- Y3Fe (Pnma): r2SCAN meta-GGA formation energy 0.13 eV/atom
- La2Ag4Zn3Al (P-4m2): r2SCAN meta-GGA K0 77 GPa
- KCeON (R3m): r2SCAN + SOC valence-band spin splitting 44 meV, spin-splitting coefficient αVB 0.28 eV Å, conduction-electron spin splitting 3 meV
- Ta4NbSn2 (R-3m): r2SCAN meta-GGA product of resistivity and electron mean free path along the least favourable axis 19.9 ×10⁻¹⁶ Ω m²